DFT results

DFT-PBE gives the (10-10) surface of delta-AuSn [P63/mmc] (11.5 Å film) a mean NN distance of 2.840 Å, a geometric slab thickness excluding atomic radii of 9.718 Å and a min. internuclear distance of 2.816 Å.
PBEsol+D3 predicts that Ga<sub>2</sub>AlIn<sub>3</sub>N<sub>6</sub> [Cm, no. 8] has a CBM effective mass of 0.08 m0.